DFT results

With scalar-relativistic CCSD(T), we obtain for an isolated Ir⁰–Pb⁰ atom pair (lowest state found, impact parameter b = 0, vs. Ecm) (remark: not checked against measurements) a classical turning point at 300 eV of 1.052 Å.

Calculations on Ru(cyclo[CCHCHCHCH]) adsorbed on Ru(0001) precovered with 3.9 N per nm² (simulation cell of 1.02 nm² in the surface plane) with rev-vdW-DF2 (remark: the layer rearranges into a higher form than its reference, and a lower one may exist; the search may have missed a lower arrangement of the layer) yield a Bader charge on the adsorbate (net) of 0.22 e, an adsorption-induced work function change of -1.05 eV and an upper end of the adsorbate's harmonic vibrational spectrum of 3144 cm-1.

Calculations on tellurium replacing silicon at the intrinsic stacking fault on the (111) plane in silicon carbide (SiC) (F-43m) (in the q = 0 charge state) with HSE06 on r²SCAN geometries (VASP) (remark: not checked against measurements; the charge may not stay on the guest; a lower structure may be missing) yield an E_seg at the site nearest the fault plane, negative for binding of 0.844 eV and a segregation energy at the lowest-energy site near the fault (negative = bound) of 0.302 eV.

With transition-state theory on optB88-vdW//r²SCAN+rVV10, we obtain for dichlorobis(cyclopentadienyl)hafnium adsorbed on a full inhibitor layer of (dimethylamino)trimethylsilane (bound by SiMe3(NMe2) + H* → SiC3H9* + C2H7N; 2.8 per nm²), less one molecule per cell, on amorphous SiO2 with 4.1 OH/nm² (lateral cell area: 1.45 nm²) (remark: not checked against measurements; one patch of a glass that a learned potential made; the slab has a lower form; with estimated vibrations) an activation energy of non-dissociative desorption at 250 °C (Arrhenius) of 1.00 eV, a 150 °C rate constant for desorption as the intact molecule, as log10(k/s⁻¹) of 5.7, a 250 °C rate constant for desorption as the intact molecule, as log10(k/s⁻¹) of 8.0 and a 350 °C rate constant for desorption as the intact molecule, as log10(k/s⁻¹) of 9.6.

With GGA-PBEsol, we obtain for Ga solute substituting for W at the edge dislocation with Burgers vector 1/2⟨111⟩ in tungsten (W) (Im-3m) (slip vector 1/2⟨111⟩ on (110), line sense along ⟨112⟩, one defect per 7.7 Å of dislocation length) a nearest-neighbor distance of Ga in the bulk of 2.76 Å and a Löwdin charge of Ga in the bulk of -0.80 e.

Calculations on an O atom (neighbours Ga at 1.93 Å (which has 4 O), Zn at 2.01 Å (5 O), Zn at 2.06 Å (4 O), In at 2.23 Å (6 O); 3.59 Å from the defect) at an O vacancy (charge +2; the missing O was bonded to 1 In and 3 Zn; nearest metals Zn at 2.0 Å, In at 2.2 Å, Zn at 2.4 Å, Zn at 2.7 Å and Zn at 3.3 Å) in a-InGaZnO4 (1 eV line broadening, absolute energy scale set by the measured peak of ZnO) with r²SCAN with a full core hole (remark: such values missed their lab check; a learned potential made the glass; includes a lasting rearrangement of the glass) yield an O K-edge absorption threshold (taken at a cross-section of 0.25 Mb) of 532.25 eV, an absorption-weighted mean photon energy ⟨E⟩ at the O K edge from 528 to 548 eV of 538.45 eV, an O K-edge XANES peak energy (peak 1 of 4) of 534.1 eV, an O K-edge absorption peak energy (2nd of 4 peaks) of 537.8 eV, an O K-edge absorption peak energy (3rd of 4 peaks) of 540.6 eV and an energy of the 4th of 4 peaks in the oxygen K-edge X-ray absorption spectrum of 543.6 eV.

Calculations on gaseous MoF5(SH) (name: pentafluoro(sulfanyl)molybdenum) with binary-encounter-Bethe (BEB) theory on Hartree-Fock orbitals with an ωB97M-V threshold (remark: not checked against measurements; Hartree-Fock's electronic state may differ from DFT's) yield an electron-impact total ionization cross section (TICS) at 12 eV of 0.0999 Å², an electron-impact total ionization cross section (TICS) at 15 eV of 0.539 Å², an electron-impact total ionization cross section (TICS) at 20 eV of 1.67 Å², an electron-impact total ionization cross section (TICS) at 30 eV of 5.04 Å², an electron-impact total ionization cross section (TICS) at 50 eV of 8.72 Å² and an electron-impact total ionization cross section (TICS) at 70 eV of 10.2 Å².

Calculations on the H-vacancy pair (H(i)–V(B)) in boron nitride (BN) (F-43m) (most favourable atomic arrangement for each defect charge) with HSE (remark: not checked against measurements) yield a relaxation volume of the defect with charge -2, electron chemical potential at the VBM of 2.9 Å³, a relaxation volume in charge state -2 with the Fermi level at the conduction band minimum of 1.8 Å³, a change in formation energy per unit tensile biaxial strain in the (001) plane for charge state -2 with the Fermi level at the valence band maximum of -114 meV/%, a dE_f/dε for uniaxial stress ∥ [110] (ε > 0 in tension, q = -2, EF = E_VBM, min. over orientations) of -78 meV/% and a max ∂E_form/∂ε for [110] uniaxial stress, tension positive, maximum taken over orientations, charge state q = -2, εF = VBM of -38 meV/%.